First-principles data

Crystal  Symmetry  Case  Functional  Work function [eV]
GdCoSi3(101)  I4mm  terminated by Gd over Si  DFT-r2SCAN  2.49
CaMn2Bi2(001)  P2_1/m  terminated by Bi over Mn  DFT-r2SCAN  4.05